Calculated properties

Task: estimate the r²SCAN result for Sr2TbCu2GaO7 [Ima2, orthorhombic].
Answer: Néel temperature TN with the 4f magnetic moments neglected 220 K, molecular-field ordering temperature without the contribution of the 4f moments 377 K, θCW without 4f moments -325 K, bandwidth of spin-wave excitations 437 meV and maximum magnon velocity v_max 140 km/s

Task: estimate the r²SCAN result for Ba2ErCu3O6 [P4/mmm, tetragonal].
Answer: Néel temperature TN with the 4f magnetic moments neglected 221 K, molecular-field ordering temperature without the contribution of the 4f moments 379 K, θCW without 4f moments -331 K, bandwidth of spin-wave excitations 455 meV, maximum magnon velocity v_max 140 km/s and velocity of the slowest spin waves 7.2 km/s